a-Ga-Zn-O (cation ratio Ga:Zn = 5:1), Ga atom (bonded to 5 O; 3.87 Å from the defect) at an O vacancy holding two H (charge +2; as one H on metal and a hydroxyl; the missing O was bonded to 3 Ga; nearest metals Ga at 1.6 Å, Ga at 2.6 Å, Ga at 3.0 Å, Ga at 3.3 Å and Ga at 3.3 Å)
functional: LAK on r2SCAN geometries
remark: such values missed their lab check; a learned potential made the glass
⁷¹Ga NMR quadrupolar coupling parameter C_Q: -28.5 MHz